monoclinic Ti3InN (100) [C2/m], slab thickness = 8.9 Å | DFT (PBEsol) | surface energy γ: 1.77 J m-2
USbTe [P4/nmm], (100) surface, 4.2 Å film | PBEsol+SOC (remark: doubtful: the cells may be in different spin or electronic states, so their differences needn't come from the stated change) | surface energy γ: 0.82 J m-2
hexagonal Hf4C2AsS (11-20) [P-6m2], slab thickness = 5.0 Å | optB88-vdW (remark: doubtful: it includes the strain energy of another functional's geometry) | surface energy γ: 2.52 J m-2
Ca2Pd2Bi [P4/mbm], (100) surface, 7.8 Å film | rev-vdW-DF2 (remark: doubtful: it includes the strain energy of another functional's geometry) | surface energy γ: 0.96 J m-2